With HSE06, we obtain for monoclinic Ca3 N7 P3 (#13) a calculated electronic band gap of 4.6 eV.
Calculations on orthorhombic CsPu2Cl11 (cesium plutonium chloride) (#72) with r2SCAN+U yield a calculated electronic band gap of 1.2 eV.
With r2SCAN, we obtain for hexagonal W-Pt compound WPt5 (#189) a calculated electronic band gap of 0.0 eV.
Calculations on Ba5Sr2Ta3O15 (I4) with HSE06 yield a calculated electronic band gap of 0.0 eV.
With r2SCAN, we obtain for orthorhombic K1 O6 Sb1 W1 (#46) a calculated electronic band gap of 3.4 eV.
With r2SCAN, we obtain for NbW4Si10 (I4/mmm) a calculated electronic band gap of 0.0 eV.
Calculations on Sr2Pt4Al5 (Fmmm) with r2SCAN yield a calculated electronic band gap of 0.0 eV.
Calculations on triclinic Cu9 O32 P8 (#2) with HSE06 yield a calculated electronic band gap of 0.2 eV.
Calculations on MgZnTe2 (Pna21) with HSE06 yield a calculated electronic band gap of 2.8 eV.
With r2SCAN, we obtain for Sr2CuReN4 (P21/m) a calculated electronic band gap of 1.0 eV.
With HSE06, we obtain for orthorhombic Au-Zn compound Au2Zn (#63) a calculated electronic band gap of 0.0 eV.
Calculations on rhombohedral Cs2AgSc3F12 (cesium silver scandium fluoride) (#166) with HSE06 yield a calculated electronic band gap of 5.5 eV.
Calculations on Sn3PoS8 (R-3m) with HSE06 yield a calculated electronic band gap of 1.4 eV.
Calculations on PrP5 (P21/m) with HSE06 (remark: 4f levels left out) yield a calculated electronic band gap of 0.5 eV.
With HSE06, we obtain for CaP (P-62m) a calculated electronic band gap of 1.0 eV.
With HSE06, we obtain for orthorhombic Cs2AuVS4 (cesium gold vanadium sulfide) (#70) a calculated electronic band gap of 1.9 eV.
Calculations on Mg2SnGeN4 (Pmn21) with GW (G0W0 from r2SCAN) yield a calculated electronic band gap of 3.1 eV.
Calculations on triclinic LiMo6Cl13 (lithium molybdenum chloride) (#2) with HSE06 yield a calculated electronic band gap of 3.6 eV.
Calculations on Tl8NpS6 (R-3) with HSE06 yield a calculated electronic band gap of 1.8 eV.
Calculations on FrMgP (P4/nmm) with HSE06 yield a calculated electronic band gap of 1.9 eV.
Calculations on tetragonal YRuIrGe2 (yttrium ruthenium iridium germanide) (#119) with HSE06 yield a calculated electronic band gap of 0.0 eV.
With HSE06, we obtain for monoclinic BaLaBi2S6 (barium lanthanum bismuth sulfide) (#14) a calculated electronic band gap of 1.3 eV.
Calculations on hexagonal As4 Ba3 Sb2 Sr3 (#189) with HSE06 yield a calculated electronic band gap of 0.7 eV.
Calculations on monoclinic Nb-V-Ni compound NbVNi4 (#12) with r2SCAN yield a calculated electronic band gap of 0.0 eV.
Calculations on Bi3MgZn2O8 (P-1) with HSE06 yield a calculated electronic band gap of 0.0 eV.
Calculations on trigonal S2 Se1 Te1 W2 (#156) with HSE06 yield a calculated electronic band gap of 0.2 eV.
Calculations on tetragonal Zr4Pt2O (zirconium platinum oxide) (#139) with r2SCAN yield a calculated electronic band gap of 0.0 eV.
With HSE06, we obtain for monoclinic Al1 Cs1 P2 S1 Se6 (#5) a calculated electronic band gap of 2.5 eV.
With HSE06, we obtain for triclinic K2 O18 Te4 U3 (#2) a calculated electronic band gap of 3.6 eV.
With HSE06, we obtain for tetragonal TlS (#140) a calculated electronic band gap of 1.1 eV. Experimentally, it has a band gap of 0.9 eV.
Calculations on YCuS2 (P3m1) with HSE06 yield a calculated electronic band gap of 2.4 eV.
With HSE06, we obtain for monoclinic TlPb2LaBr8 (thallium lead lanthanum bromide) (#10) a calculated electronic band gap of 3.5 eV.